Calculated properties

| Compound | Symmetry | System | Method | Remark | Result |
|---|---|---|---|---|---|
| GaAl2N3 | I-4m2 | - | GLLB-SC | doubtful | hole effective mass m_h* harmonically averaged over directions 0.635 m_0 |
| LiF | - | - | WC | doubtful | hole effective mass m_h* harmonically averaged over directions 2.321 m_0 |
| ordered Sn0.5Si0.5O2 | I-4 | uniaxial [001] strain of -3.6%, laterally clamped | GGA-PBEsol | doubtful | hole effective mass m_h* harmonically averaged over directions 3.950 m_0 |
| CaAlSiH | P3m1 | biaxial ε_∥ = -1%, (0001) plane | revPBE+D3(BJ) | - | hole effective mass m_h* harmonically averaged over directions 0.264 m_0; strain energy 2.049 meV/atom; average in-plane normal stress (+ tensile, − compressive) -2.055 GPa |
| zinc-blende AlAs | F-43m | -1.2% uniaxial strain along [110] | GGA-PBEsol | - | hole effective mass m_h* harmonically averaged over directions 0.249 m_0; strain energy 1.104 meV/atom; applied uniaxial stress (σ > 0 for tension) -1.287 GPa |
| GaB2N2P | P3m1 | - | GGA-PBEsol | - | hole effective mass m_h* harmonically averaged over directions 0.370 m_0; Hill shear modulus 107.5 GPa; E_VRH 273.5 GPa; single-crystal elastic constant C11 315.5 GPa; single-crystal elastic constant C12 164.8 GPa |
| ordered Ge0.25Si0.75 | P3m1 | -0.5% uniaxial deformation along [0001] | GFN1-xTB (tight binding) | - | hole effective mass m_h* harmonically averaged over directions 0.317 m_0; strain energy 0.261 meV/atom; applied uniaxial stress (σ > 0 for tension) -0.750 GPa |
| B1 LiCl | - | - | GGA-PBE | doubtful | hole effective mass m_h* harmonically averaged over directions 1.168 m_0 |